First-principles data

Crystal; Case; Functional; Remark; Result
interstitial H near the interface of Si3N4 on Si(111); 0.3 Å into the Si from interface 1, bonded to 1 N at charge +1, bonded to 1 Si at charge -1, Fermi level at the VBM of Si, against H2 molecules; HISS; "one site in one model; not checked against measurements"; "E_form(q = 0) 0.93 eV; E_form(q = -1) 2.59 eV"
zinc-blende GaP; complex formed by a phosphorus vacancy defect and nitrogen substituting for phosphorus, charge 0, spin 1/2, about C1 symmetry, nucleus: Ga with 1 N at 2.03 Å and 3 P at 2.38 to 2.40 Å, 3.39 Å from the atom with the most spin; DFT-HSE06; "this charge is never the stable one; the isotropic part lacks core polarization"; "⁶⁹Ga principal hyperfine coupling constant (smallest in magnitude) 84.5 MHz; intermediate-magnitude principal value of the ⁶⁹Ga hyperfine tensor 85.7 MHz; largest-magnitude principal value of the ⁶⁹Ga hyperfine tensor 99.3 MHz"
amorphous Ga2O3; "Ga atom (bonded to 5 O; to 4 O without the defect; 3.55 Å from the defect) at an O vacancy with one H 2.9 Å away (charge -1; as H on metal; the missing O was bonded to 3 Ga; the metals nearest to the vacant site are Ga at 1.3 Å, Ga at 1.6 Å, Ga at 2.6 Å, Ga at 3.5 Å and Ga at 3.5 Å)"; DFT-r2SCAN; "not checked against measurements; a learned potential made the glass; metals trap two of the electrons; without the cell's charged background, about 0.2 eV higher per unit of positive charge; with the core hole its sign may differ"; "initial-state chemical shift of the Ga 1s binding energy from its mean in the defect-free film -0.10 eV; Ga 1s binding energy shift without final-state effects, relative to the same atom in the absence of the defect -0.62 eV"
gaseous BCl2(OSiH3); name: dichloro(siloxy)borane; binary-encounter-Bethe (BEB) theory on Hartree-Fock orbitals with an ωB97M-V threshold; this method missed its lab check; maximum total EI cross section 12.4 Å²
monoclinic HfO2(-111) fluorinated to 18.3 F atoms/nm²; "surface F atom (bonded to Hf, and to Al of the adsorbate; 0.1 Å above the adsorbate-free surface's top heavy atom; one of 2 alike) beside reacted AlHMe2 (split into CH3Al (on F) and CH4 (with no bond to the surface)), at a coverage of 0.76/nm²"; r2SCAN on r2SCAN+rVV10 geometries; "the surface is metastable, as it has a lower form; other products may be lower"; "Bader effective charge of fluorine in the ground state -0.82 e; Q_Bader of F (final state, incl. core-hole charge) -0.02 e; highest minus lowest initial-state F 1s core-level shift (CLS) among like atoms 0.24 eV"
low-density amorphous structure of InGaZnO4 at 5.24 grams per cubic centimetre; "O atom (bonded to 1 In, 1 Ga and 1 Zn; 3.43 Å from the defect) at an O vacancy (charge +2; the missing O was bonded to 1 In, 1 Ga and 1 Zn; nearest metals Zn at 1.8 Å, In at 2.3 Å, Ga at 2.5 Å, Ga at 3.5 Å and In at 4.0 Å)"; DFT-r2SCAN; "such values missed their lab check; a learned potential made the glass; includes a lasting rearrangement of the glass"; "¹⁷O QCC (C_Q) 5.60 MHz; quadrupolar asymmetry parameter ηQ 0.44"
the reaction CH3CH2I* → CH3CHI* + H* on Ru(0001) precovered with 4.9 I per nm²; 1.02 nm² cell; harmonic transition-state theory on r2SCAN+rVV10//rev-vdW-DF2; "the same calculation in rev-vdW-DF2 missed its lab check on clean surfaces' barriers; any barrier to entering the layer is left out"; log10 of the reactive sticking probability at 300 °C, assuming no blocking by the layer -4.6
rhombohedral LaAlO3; complex formed by a hydrogen interstitial and hafnium substituting for aluminum, charge 0, C1 symmetry, local vibrational mode: the highest of 3 found about its light atoms, mainly a stretch of Hf-H; DFT-r2SCAN; -; "Δω_harm (H→D at the defect) -466.7 1/cm; harmonic frequency ratio r = ω(H)/ω(D) for deuterium substitution of the defect's hydrogen 1.400"